Calculated properties

monoclinic TaNiNdCaO₆(010) slab in #7, against: GaAs by HSE06, as a correction to r2SCAN+U (remark: 4f levels left out) -> HSE06 ionisation potential (IP) 7.26 eV, electron affinity (EA) from the HSE06 hybrid functional 2.14 eV
monoclinic SnTiCu₂RbCsO₆(001) slab in #11 by HSE06, as a correction to r2SCAN+rVV10 -> HSE06 ionisation potential (IP) 3.17 eV, HSE06 electron affinity of the most stable surface 0.65 eV
orthorhombic NiFeTiZrSb₂(102) slab in #24, against: water by HSE06, as a correction to r2SCAN+rVV10 -> HSE06 ionisation potential (IP) 4.41 eV, electron affinity (EA) from the HSE06 hybrid functional 3.42 eV
La3AlO6 in Cmc21, (110) surface by HSE06, as a correction to r2SCAN+rVV10 -> HSE06 ionisation potential (IP) 5.60 eV, electron affinity (EA) from the HSE06 hybrid functional -0.22 eV
triclinic MgCuF₆(101) slab in #2 by HSE06, as a correction to r2SCAN+rVV10 -> HSE06 ionisation potential (IP) 11.08 eV, HSE06 electron affinity of the most stable surface 9.32 eV
tetragonal CrBe₃O₆(001) slab in #113 by HSE06, as a correction to r2SCAN+rVV10 -> HSE06 ionisation potential (IP) 10.00 eV, HSE06 electron affinity of the most stable surface 5.94 eV